Calculated properties

rev-vdW-DF2 gives the reaction SiBrCH3* → SiCH3* + Br* on Mo(110) (remark: the saddle is mainly another motion than the bond's breaking) a stretched Si-Br bond length in the TS geometry (bond breaking) of 2.29 Å, an imaginary frequency of the transition state (magnitude, rigid slab) of 15 1/cm, a transition-state net Bader charge of the adsorbate of -0.41 e and a ΔZPE‡ (forward) of 0.00 eV.